DFT results

formula  space group  functional  result
BaSrMgTe3  Pnma  r2SCAN+rVV10  rms displacement at 298 K (Mg, a) 0.122 Å; rms displacement at 298 K (Mg, b) 0.114 Å; rms displacement at 298 K (Mg, c) 0.124 Å; rms displacement at 298 K (Te, a) 0.118 Å; rms displacement at 298 K (Te, b) 0.111 Å; rms displacement at 298 K (Te, c) 0.116 Å
Ca3CoIrO6  C2/c  r2SCAN+U  rms displacement at 298 K (Ir, a) 0.058 Å; rms displacement at 298 K (Ir, b) 0.059 Å; rms displacement at 298 K (Ir, c) 0.057 Å; rms displacement at 298 K (O, a) 0.097 Å; rms displacement at 298 K (O, b) 0.096 Å; rms displacement at 298 K (O, c) 0.089 Å
CsMnBr3  P63/mmc  r2SCAN+U+rVV10  rms displacement at 298 K (Cs, c) 0.203 Å; rms displacement at 298 K (Cs, perpendicular to c) 0.163 Å; rms displacement at 298 K (Mn, c) 0.135 Å; rms displacement at 298 K (Mn, perpendicular to c) 0.144 Å; rms displacement at 298 K (Br, c) 0.155 Å; rms displacement at 298 K (Br, perpendicular to c) 0.146 Å
MnCrTi(PO4)3  R3c  r2SCAN+U  rms displacement at 298 K (P, c) 0.069 Å; rms displacement at 298 K (P, perpendicular to c) 0.060 Å; rms displacement at 298 K (O, c) 0.093 Å; rms displacement at 298 K (O, perpendicular to c) 0.096 Å
Zr5Ga2C3  R-3m  r²SCAN  rms displacement at 298 K (Zr, c) 0.060 Å; rms displacement at 298 K (Zr, perpendicular to c) 0.054 Å; rms displacement at 298 K (Ga, c) 0.063 Å; rms displacement at 298 K (Ga, perpendicular to c) 0.160 Å; rms displacement at 298 K (C, c) 0.071 Å; rms displacement at 298 K (C, perpendicular to c) 0.062 Å
Y3MnGaS7  P63  r²SCAN  rms displacement at 298 K (S, c) 0.088 Å; rms displacement at 298 K (S, perpendicular to c) 0.089 Å
RbZnBP2O8  P-1  r²SCAN  rms displacement at 298 K (O, a) 0.112 Å; rms displacement at 298 K (O, b) 0.118 Å; rms displacement at 298 K (O, c) 0.114 Å
NiTi3S6  R-3  r²SCAN  rms displacement at 298 K (Ni, c) 0.089 Å; rms displacement at 298 K (Ni, perpendicular to c) 0.098 Å; rms displacement at 298 K (Ti, c) 0.085 Å; rms displacement at 298 K (Ti, perpendicular to c) 0.086 Å; rms displacement at 298 K (S, c) 0.078 Å; rms displacement at 298 K (S, perpendicular to c) 0.077 Å
Li4NpO5  I4/m  r²SCAN  rms displacement at 298 K (Li, c) 0.136 Å; rms displacement at 298 K (Li, perpendicular to c) 0.121 Å; rms displacement at 298 K (Np, c) 0.053 Å; rms displacement at 298 K (Np, perpendicular to c) 0.060 Å; rms displacement at 298 K (O, c) 0.094 Å; rms displacement at 298 K (O, perpendicular to c) 0.085 Å
K4UO2(PO4)2  P42/nmc  r²SCAN  rms displacement at 298 K (K, c) 0.131 Å; rms displacement at 298 K (K, perpendicular to c) 0.151 Å; rms displacement at 298 K (U, c) 0.078 Å; rms displacement at 298 K (U, perpendicular to c) 0.070 Å; rms displacement at 298 K (P, c) 0.097 Å; rms displacement at 298 K (P, perpendicular to c) 0.094 Å
LiScP2O7  P21  r²SCAN  rms displacement at 298 K (P, a) 0.074 Å; rms displacement at 298 K (P, b) 0.076 Å; rms displacement at 298 K (P, c) 0.075 Å; rms displacement at 298 K (O, a) 0.101 Å; rms displacement at 298 K (O, b) 0.096 Å; rms displacement at 298 K (O, c) 0.103 Å
CoMn3O8  R-3m  r2SCAN+U+rVV10  rms displacement at 298 K (Co, c) 0.093 Å; rms displacement at 298 K (Co, perpendicular to c) 0.056 Å; rms displacement at 298 K (Mn, c) 0.095 Å; rms displacement at 298 K (Mn, perpendicular to c) 0.057 Å; rms displacement at 298 K (O, c) 0.094 Å; rms displacement at 298 K (O, perpendicular to c) 0.071 Å